Calculated properties

Within HSE06 (relaxed in HSE06), H interstitial defect in amorphous InGaZnO4, cooling rate = 3 K/ps (realization no. 3 of the 168-atom cell, electron chemical potential at the CBM, atomic reference ½H2) (remark: a learned potential made the glass; the activation energy is too high, to judge by measurements) is found to have a lowest formation energy plus long-range migration barrier (charge +1) of 0.37 eV.

Within r2SCAN+rVV10, the band of the umbrella of CH3 bonded to N (mixed with the antisymmetric deformation of CH3 bonded to N; 4 modes per cell) at the reacting site before the step O-H* + O-Hf(C5H5)(NMe2)2* → (O)2Hf(C5H5)(NMe2)* + HNMe2 (earlier: HfCp(NMe2)3 binds at O-H and loses NMe2 as HNMe2) on amorphous SiO2 with 4.1 OH per nm² (1.5 nm² cell) (remark: such values missed their lab check in r2SCAN+rVV10; one small patch, and a learned potential made the glass) is found to have a harmonic wavenumber (intensity-weighted mean) of 1444 cm-1 and a harmonic wavenumber with D in place of H of 1075 cm-1.